The reaction Ge2H6(g) → GeH3* + GeH3* (dissociative adsorption) at two bonded surface atoms (bare Ge and bare Ge) on otherwise H-terminated Si(110) (periodic surface cell, 1.25 nm²) was studied in transition-state theory on HSE06-D3(BJ)//r²SCAN+rVV10 (remark: r2SCAN+rVV10 missed its lab check on barriers), where its log10(k/s⁻¹) from the adsorbed state at 800 °C equals 9.1 and its log10(k/s⁻¹) from the adsorbed state at 1000 °C equals 9.6.

the coherent interface of Cu(111) with two sheets of h-BN (matched at 1:1 surface cells, rotated by 0°, BN strained by 0.7% and 0.7%) was studied in r²SCAN+rVV10 (remark: an idealized interface), where its lowest formation energy of an interfacial Cu vacancy (against bulk Cu) equals 0.94 eV and its lowest formation energy of an interfacial Cu interstitial (against bulk Cu) equals 1.25 eV.

Within DD-PBE0 on HSE06 geometries, interstitial Al in diamond cubic Si [Fd-3m] (charge +2, spin 1/2, about Td symmetry, nucleus: Si with 4 Si at 2.35 to 2.36 Å, 4.85 Å from the atom with the most spin, mean of 4 alike) (remark: the isotropic part lacks core polarization) is found to have an isotropic hyperfine constant a(²⁹Si) of -52.6 MHz and an anisotropic ²⁹Si hyperfine constant b (A∥ = a + 2b) of -6.07 MHz.

wurtzite AlN co-doped with Ca (25% of cation sites) and Ti (25% of cation sites) (cell and ions relaxed to zero stress, single Al24Ca12Ti12N48 SQS cell) was studied in PBEsol, where its static dielectric tensor component ε11 = ε22 at constant strain (3 ∥ c) equals 11.69 and its ε∥(0) for E ∥ c at fixed strain equals 14.48.